DFT results

Calculations on a Bi dopant on a Sb site in rhombohedral SrAg4Sb2 (R-3m) (1/8 substitution) with DFT-r2SCAN yield a N(E) within ~0.4 eV of E_F of 0.131 states/eV per atom.